Simulation summary

When H2O on ethylbenzene-modified Ru(0001) (1.3 ethylbenzene molecules nm⁻²) (1.59 nm² cell, PhEt: ethylbenzene) is calculated with rev-vdW-DF2, the Bader charge on the adsorbate (net) is -0.02 e, the change in surface work function after adsorption is -0.07 eV and the highest harmonic wavenumber of the adsorbate is 3475 cm-1.

When SiH2I2 adsorbed on α-quartz SiO2(0001) with 9.7 × 10¹⁴ geminal silanols per cm² (coverage 0.70 × 10¹⁴ cm⁻², molecular state) is calculated with r2SCAN+rVV10, the Bader charge on the adsorbate (net, positive for electron loss) is 0.05 e and the adsorption-induced vacuum level shift is -0.10 eV.

We ran rev-vdW-DF2 on Mo(CO)2 on Si-terminated tetragonal MoSi2(112) and found that its Bader charge on the adsorbate (net) is -0.05 e, its ΔΦ_ads at an area of 1.24 nm² per adsorbate is 0.53 eV and its highest harmonic wavenumber of the adsorbate is 1962 cm-1.

When CN on the (111) surface of rhodium precovered with 6.0 nitrogen atoms per nm² (surface cell area 1.01 nm²) is calculated with rev-vdW-DF2 (remark: the layer has a lower arrangement that the search missed), the Bader charge on the adsorbate (net) is -0.47 e, the change in surface work function after adsorption is 0.37 eV and the highest harmonic wavenumber of the adsorbate is 1891 cm-1.

We ran r2SCAN+rVV10 on AlMe3-adsorbed Si(110) slab with one H atom on each top Si atom (coverage 0.80 × 10¹⁴ cm⁻², molecular state) and found that its Bader charge on the adsorbate (net, positive for electron loss) is 0.00 e and its adsorption-induced vacuum level shift is 0.25 eV.

We ran rev-vdW-DF2 on HCOO adsorbed on Mo(111) and found that its Bader charge on the adsorbate (net) is -0.76 e, its ΔΦ_ads at an area of 1.2 nm² per adsorbate is -0.28 eV and its highest harmonic wavenumber of the adsorbate is 2975 cm-1.

When B2H6 adsorbed on the hydroxylated α-Al2O3 (0001) surface (15.3 bridging OH nm⁻²) (coverage 0.73 × 10¹⁴ cm⁻², molecular state) is calculated with r2SCAN+rVV10, the Bader charge on the adsorbate (net, positive for electron loss) is -0.02 e and the adsorption-induced vacuum level shift is 0.14 eV.